Calculated properties

| Formula | Space group | Case | observed | Functional | Remark | Result |
|---|---|---|---|---|---|---|
| Rh₅PtNi₂ | Cm | - | - | r2SCAN | - | average distance from Rh to its 12 nearest neighbors 2.661 Å |
| ordered Ga₀.₇₅Al₀.₂₅P₀.₂₅Sb₀.₇₅ | P3m1 | (11-20) face, 6.3 Å thick film | - | HSE06 | - | calculated band-gap energy 1.02 eV |
| CaAu₆Zn₆ | C2/m | zinc-site gallium (site 2 of 2), sublattice concentration 1/12 | - | r²SCAN+D3(BJ)-ATM | doubtful: it includes the strain energy of another functional's geometry | substitution energy E_sub 0.18 eV |
| InGa₄AlAs₅N | P3 | - | - | PBEsol | - | E_f -0.28 eV per atom |
| pyrite-type SiN₂ | - | nitrogen-site selenium, sublattice concentration 1/16 | - | mBJ | - | cell spin magnetic moment 1 μ_B; max. atomic spin moment ms 0.352 μ_B |
| RhAgTe₄ | P2/m | - | - | r2SCAN | - | length of lattice vector a 5.298 Å; b 4.086 Å; lattice constant c 7.514 Å; calculated density 7.362 g/cm³; mean nearest-neighbour distance 2.680 Å; β (conventional cell) 91.00 degrees |
| Sr₂SiF₈ | C2/m | - | - | vdW-DF3-opt2 | doubtful | directionally averaged hole effective mass (harmonic mean) 2.705 m_0 |
| Cr₂Pd₂C | R-3m | (10-11) face, 9.6 Å thick film | - | HSE06 | doubtful | workfunction 4.36 eV |
| Hf₃S₄Te₂ | P3m1 | neutral hafnium vacancy (site 2 of 3), vs. pure elements, 36 atoms/cell | - | PET-OMAD-S (machine-learned potential) | doubtful: it includes the strain energy of another functional's geometry | defect formation enthalpy ΔHf 6.91 eV |
| VRh₃Ga₂ | P4/mmm | (110) face, 6.0 Å thick film | - | r²SCAN+SOC | - | workfunction 4.65 eV |
| AgAlS2 | Pna21 | - | AgAlS2 (chalcopyrite, I-42d): band gap 3.13 eV | r2SCAN | - | calculated band-gap energy 2.67 eV |
| Ta10Nb2Ru3 | Cm | - | - | r²SCAN+D3(BJ) | - | near-Fermi-level density of states (DOS, window half-width ≈ 0.4 eV) 0.612 states/eV per atom |
| Pt4PdAu | P4/mmm | - | - | PBEsol | - | bulk modulus 253 GPa |
| ordered In₀.₅Ga₀.₅P₀.₅As₀.₅ | P-4m2 | neutral phosphorus-on-arsenic antisite defect, vs. pure elements, 32 atoms/cell | - | r²SCAN+D3(BJ)-ATM | - | defect formation enthalpy ΔHf -0.06 eV |
| In₃Te₄ | R-3m | - | - | HSE06+D3(BJ) | - | near-Fermi-level density of states (DOS, window half-width ≈ 0.4 eV) 0.195 states/eV per atom |
| OsTlO₃ | R-3 | (11-20) face, 10.7 Å thick film | - | HSE06 | doubtful: the gap is so narrow that the bands may be crossed or inverted | calculated band-gap energy 0.11 eV |